{"formula": "single gas-phase pair of neutral Si and Sb atoms", "case": "lowest-energy state found, separate α and β spatial orbitals", "xc": "scalar-relativistic r2SCAN", "N_α − N_β at R = 0.25 Å": 1, "N_α − N_β at R = 0.3 Å": 1, "N_α − N_β at R = 0.35 Å": 1, "N_α − N_β at R = 0.45 Å": 3, "N_α − N_β at R = 0.5 Å": 1, "N_α − N_β at R = 0.6 Å": 1}
{"formula": "single gas-phase pair of neutral K and Pb atoms", "case": "lowest-energy state found, separate α and β spatial orbitals", "xc": "scalar-relativistic ωB97M-V", "remark": "unlike r2SCAN's", "N_α − N_β at R = 0.5 Å": 1, "N_α − N_β at R = 0.6 Å": 3, "N_α − N_β at R = 2.2 Å": 1}
{"formula": "an isolated pair of neutral Ca and Br atoms", "case": "lowest electronic state found, spin-unrestricted", "xc": "scalar-relativistic r2SCAN", "N_α − N_β at R = 1.2 Å": 1, "N_α − N_β at R = 1.3 Å": 1, "N_α − N_β at R = 1.4 Å": 1, "N_α − N_β at R = 1.5 Å": 1, "N_α − N_β at R = 1.6 Å": 1, "N_α − N_β at R = 1.8 Å": 1}
{"formula": "single gas-phase pair of neutral Nb and Cd atoms", "case": "lowest-energy state found, separate α and β spatial orbitals", "xc": "scalar-relativistic ωB97M-V", "remark": "unlike r2SCAN's", "N_α − N_β at R = 0.3 Å": 3, "N_α − N_β at R = 0.8 Å": 3}
{"formula": "an isolated pair of neutral Zn and Re atoms", "case": "lowest electronic state found, spin-unrestricted", "xc": "scalar-relativistic r2SCAN", "N_α − N_β at R = 2.4 Å": 5, "N_α − N_β at R = 2.6 Å": 5}
{"formula": "single gas-phase pair of neutral Li and V atoms", "case": "lowest-energy state found, separate α and β spatial orbitals", "xc": "scalar-relativistic LDA", "remark": "unlike r2SCAN's", "N_α − N_β at R = 0.25 Å": 0.00, "N_α − N_β at R = 0.3 Å": 0.00, "N_α − N_β at R = 1.1 Å": 0.00, "N_α − N_β at R = 1.2 Å": 0.00, "N_α − N_β at R = 1.3 Å": 4}
{"formula": "single gas-phase pair of neutral Ca and Hg atoms", "case": "lowest-energy state found, separate α and β spatial orbitals", "xc": "scalar-relativistic MP2", "remark": "unlike r2SCAN's", "N_α − N_β at R = 2.2 Å": 0.00, "N_α − N_β at R = 2.4 Å": 0.00}
{"formula": "single gas-phase pair of neutral Xe and Os atoms", "case": "lowest-energy state found, separate α and β spatial orbitals", "xc": "scalar-relativistic MP2", "remark": "unlike r2SCAN's", "N_α − N_β at R = 1.2 Å": 0.00}
{"formula": "single gas-phase pair of neutral Be and Al atoms", "case": "lowest-energy state found, separate α and β spatial orbitals", "xc": "scalar-relativistic r2SCAN", "N_α − N_β at R = 0.05 Å": 1, "N_α − N_β at R = 0.07 Å": 1, "N_α − N_β at R = 0.1 Å": 1, "N_α − N_β at R = 0.125 Å": 1, "N_α − N_β at R = 0.15 Å": 1, "N_α − N_β at R = 0.2 Å": 1}
{"formula": "single gas-phase pair of neutral As and Bi atoms", "case": "lowest-energy state found, separate α and β spatial orbitals", "xc": "scalar-relativistic r2SCAN", "N_α − N_β at R = 0.35 Å": 0.00, "N_α − N_β at R = 0.4 Å": 2, "N_α − N_β at R = 0.45 Å": 4, "N_α − N_β at R = 0.6 Å": 2, "N_α − N_β at R = 0.7 Å": 0.00, "N_α − N_β at R = 0.8 Å": 0.00}
{"formula": "single gas-phase pair of neutral N and Sc atoms", "case": "lowest-energy state found, separate α and β spatial orbitals", "xc": "scalar-relativistic r2SCAN", "N_α − N_β at R = 0.1 Å": 2, "N_α − N_β at R = 0.6 Å": 2, "N_α − N_β at R = 0.7 Å": 2, "N_α − N_β at R = 1.1 Å": 0.00, "N_α − N_β at R = 1.2 Å": 0.00, "N_α − N_β at R = 1.3 Å": 0.00}
{"formula": "single gas-phase pair of neutral Sc and Hg atoms", "case": "lowest-energy state found, separate α and β spatial orbitals", "xc": "scalar-relativistic ωB97M-V", "remark": "unlike r2SCAN's", "N_α − N_β at R = 0.3 Å": 1, "N_α − N_β at R = 2.2 Å": 1, "N_α − N_β at R = 2.4 Å": 1, "N_α − N_β at R = 2.6 Å": 1}
{"formula": "an isolated pair of neutral K and Y atoms", "case": "lowest electronic state found, spin-unrestricted", "xc": "scalar-relativistic CCSD(T)", "remark": "unlike r2SCAN's", "N_α − N_β at R = 0.6 Å": 0.00, "N_α − N_β at R = 1 Å": 0.00, "N_α − N_β at R = 1.2 Å": 2, "N_α − N_β at R = 1.3 Å": 2}
{"formula": "single gas-phase pair of neutral Ni and Kr atoms", "case": "lowest-energy state found, separate α and β spatial orbitals", "xc": "scalar-relativistic MP2", "remark": "unlike r2SCAN's", "N_α − N_β at R = 0.5 Å": 0.00}
{"formula": "single gas-phase pair of neutral Co and Sn atoms", "case": "lowest-energy state found, separate α and β spatial orbitals", "xc": "scalar-relativistic MP2", "remark": "unlike r2SCAN's", "N_α − N_β at R = 0.7 Å": 1}
{"formula": "single gas-phase pair of neutral Rb and I atoms", "case": "lowest-energy state found, separate α and β spatial orbitals", "xc": "scalar-relativistic r2SCAN", "N_α − N_β at R = 2.2 Å": 0.00, "N_α − N_β at R = 2.4 Å": 0.00, "N_α − N_β at R = 2.6 Å": 0.00}
{"formula": "an isolated pair of neutral Ni and La atoms", "case": "lowest electronic state found, spin-unrestricted", "xc": "scalar-relativistic r2SCAN", "N_α − N_β at R = 0.3 Å": 1, "N_α − N_β at R = 0.35 Å": 1, "N_α − N_β at R = 0.4 Å": 1, "N_α − N_β at R = 0.45 Å": 3, "N_α − N_β at R = 0.5 Å": 5, "N_α − N_β at R = 0.6 Å": 3}
{"formula": "single gas-phase pair of neutral F and Zr atoms", "case": "lowest-energy state found, separate α and β spatial orbitals", "xc": "scalar-relativistic Hartree-Fock", "remark": "unlike r2SCAN's", "N_α − N_β at R = 1.2 Å": 1, "N_α − N_β at R = 1.5 Å": 1, "N_α − N_β at R = 1.6 Å": 1}
{"formula": "single gas-phase pair of neutral Se and Hg atoms", "case": "lowest-energy state found, separate α and β spatial orbitals", "xc": "scalar-relativistic Hartree-Fock", "remark": "unlike r2SCAN's", "N_α − N_β at R = 0.35 Å": 2, "N_α − N_β at R = 0.6 Å": 2, "N_α − N_β at R = 0.7 Å": 2, "N_α − N_β at R = 0.8 Å": 2, "N_α − N_β at R = 2.2 Å": 2}
{"formula": "single gas-phase pair of neutral Li and Fe atoms", "case": "lowest-energy state found, separate α and β spatial orbitals", "xc": "scalar-relativistic r2SCAN", "remark": "spin-contaminated, so the true ground state's may differ", "N_α − N_β at R = 1.8 Å": 3, "N_α − N_β at R = 2 Å": 3}
{"formula": "single gas-phase pair of neutral Sc and Os atoms", "case": "lowest-energy state found, separate α and β spatial orbitals", "xc": "scalar-relativistic r2SCAN", "N_α − N_β at R = 0.7 Å": 1, "N_α − N_β at R = 0.8 Å": 1, "N_α − N_β at R = 0.9 Å": 1, "N_α − N_β at R = 1 Å": 1, "N_α − N_β at R = 1.1 Å": 1, "N_α − N_β at R = 1.2 Å": 1}
{"formula": "single gas-phase pair of neutral Co and Br atoms", "case": "lowest-energy state found, separate α and β spatial orbitals", "xc": "scalar-relativistic ωB97M-V", "remark": "unlike r2SCAN's", "N_α − N_β at R = 1 Å": 0.00}
{"formula": "single gas-phase pair of neutral S and Se atoms", "case": "lowest-energy state found, separate α and β spatial orbitals", "xc": "scalar-relativistic r2SCAN", "N_α − N_β at R = 1.8 Å": 2, "N_α − N_β at R = 2 Å": 2}
{"formula": "single gas-phase pair of neutral F and La atoms", "case": "lowest-energy state found, separate α and β spatial orbitals", "xc": "scalar-relativistic MP2", "remark": "unlike r2SCAN's", "N_α − N_β at R = 0.7 Å": 0.00, "N_α − N_β at R = 1 Å": 0.00, "N_α − N_β at R = 1.1 Å": 0.00}